TiO2 in the rutile structure with Ti partially replaced by In and P (1 and 1, respectively, in 16 formula units), stress-free Cm structure, most stable atomic arrangement found, ideal rutile cell setting (a ≤ b) by r²SCAN+rVV10 (remark: this method missed its lab check; the cell is polar, so this may be a frozen ferroelectric's response; undoped rutile TiO2 comes out much too soft) -> frequency of the soft mode polarized along a 46 cm⁻¹, soft-mode frequency along the b axis 46 cm⁻¹, frequency of the c-polarised soft phonon 108 cm⁻¹, fractional soft-mode contribution to ε_ion along a 0.58, soft-mode share of the b-axis lattice permittivity 0.58, fractional soft-mode contribution to ε_ion along c 0.12
C substituting for O together with added F near the amorphous SiO2/amorphous InGaZnO4 interface (structural model 2), in the amorphous InGaZnO4, 1.9 Å away from interface 1 by HISS (remark: one site in one model; one charge is only metastable; the glass itself may hold the carrier; includes a wider rearrangement of the stack; its depth differs with its charge; the same calculation in HSE06 missed its lab check) -> +3/+2 CTL referenced to the VBM of amorphous InGaZnO4 4.04 eV
an O vacancy in amorphous In-Ga-Zn oxide (In:Ga:Zn = 2:1:2), 161-atom sample no. 1 by r2SCAN meta-GGA (remark: a learned potential made the glass; not checked against measurements; corrected for the glass's own relaxation) -> E_m (long-range, from the deepest site), q = +2 1.54 eV
ordered Ga0.125Al0.875N (Cm), Mg_Al defect, ordered-alloy cell, site 2a, N coordination number 4, mean interatomic distance to these N atoms 1.90 Å by DD-RSH-CAM -> d_NN(Mg–N) at q = +1 1.96 angstrom, off-center displacement of Mg (charge state +1) 0.11 angstrom